Calculated properties

1. V_O defect in the interface region of a-SiO2 on a-InGaZnO4, site in the amorphous SiO2 film, 0.1 Å off interface 2, bonds to 2 indium and 1 silicon: HSE06 (remark: one site in one model; a nearby site is lower; a lower state of another sort isn't counted; this method missed its lab check) Fermi level above the amorphous InGaZnO4 VBM at which charge states +2 and 0 have equal formation energy 1.96 eV, trap level (+2/0) below E_C of a-InGaZnO4 0.67 eV, Fermi level above the amorphous SiO2 VBM at which charge states +2 and 0 have equal formation energy 3.11 eV, trap level (+2/0) below E_C of a-SiO2 4.36 eV